SevenNet-l3i5 (machine-learned potential) predicts that As2 Cd3 Cs1 P1 Zn1 (Fmmm, No. 69) has an enthalpy of formation of -0.24 eV per atom.
OFR2 gives Cs2AgAuCl5F (Fmm2) (remark: doubtful: it includes the strain energy of another functional's geometry) an enthalpy of formation of -1.30 eV per atom.
DFT-LDA predicts that a freestanding sheet of ordered GeS₁.₅Te₀.₂₅Se₀.₂₅ (remark: doubtful: it includes the strain energy of another functional's geometry) has an enthalpy of formation of -0.22 eV per atom.
HSE06 hybrid DFT predicts that α-MgAgSb has an enthalpy of formation of -0.29 eV per atom.
DFT (PBEsol) gives Au1 In1 Ni2 (I-4m2, No. 119) an enthalpy of formation of -0.07 eV per atom.
HSE06 hybrid DFT gives BiInO3 (Pnma) an enthalpy of formation of -1.37 eV per atom.
HSE06 hybrid DFT gives ordered In₀.₄Al₀.₆P₀.₈Sb₀.₂ (R3m, No. 160) an enthalpy of formation of -0.42 eV per atom.
MACE-MPA-0 (machine-learned potential) gives Br2 Cl2 Cs2 I2 Ta1 (Fmmm, No. 69) an enthalpy of formation of -1.49 eV per atom.
SevenNet-l3i5 (machine-learned potential) gives ScAsO4 (Cmcm) an enthalpy of formation of -2.21 eV per atom.
PET-MAD-S 1.6 (machine-learned potential) gives ordered Hf₀.₅Zr₁.₅MoSi₂ (Amm2, No. 38) an enthalpy of formation of -0.88 eV per atom.
r2SCAN+SOC gives Ir3 W1 (Pmmn, No. 59) (remark: doubtful: it includes the strain energy of another functional's geometry) an enthalpy of formation of -0.33 eV per atom.
r2SCAN+D3(BJ)-ATM gives Al1 Cu2 Y3 (P4/mmm, No. 123) an enthalpy of formation of -0.31 eV per atom.
r2SCAN meta-GGA gives Ti5Ru (P63/mmc) an enthalpy of formation of -0.18 eV per atom.
DFT (PBEsol) gives ordered Ta₀.₇₅Nb₀.₂₅Ir₂ (P1, No. 1) an enthalpy of formation of -0.58 eV per atom.
DFT (PBEsol) predicts that Sn1 Zr3 (Pm-3m, No. 221) has an enthalpy of formation of -0.43 eV per atom.
DFT-LDA gives O1 Sc3 (R-3c, No. 167) (remark: doubtful: it includes the strain energy of another functional's geometry) an enthalpy of formation of -1.67 eV per atom.